crystal & system & functional & remark & log10 of the ratio of the uptake rate on W(110) to that on SiOCH at 250 °C & log10 of the ratio of the uptake rate on W(110) to that on SiOCH at 350 °C \\
\hline
bare W(110) versus methylated amorphous SiO2 (a model of SiOCH), with 2.8 Si-CH3 and 1.4 OH per nm² & initial uptake of bis(ethylcyclopentadienyl)ruthenium after the inhibitor butanal (100 Pa; a full layer wherever it stays), precursor at 10 Pa & transition-state theory on r²SCAN+rVV10 (no better than guessing on published processes) & this method missed its lab check on sticking probabilities; first steps on ideal surfaces, not a film's selectivity; one patch of a glass that a learned potential made; the slab may have a lower form; this approach missed its lab check on selectivity; uptake on SiOCH may be too high; uptake on W(110) may be too high & 0.9 & -0.2 \\